Computed values

cubic In4AsP3 (P-43m, No. 215), point defect Ag_i, an ordered alloy by DD-RSH-CAM -> r_min(Ag–P), charge state q = +1 2.61 Å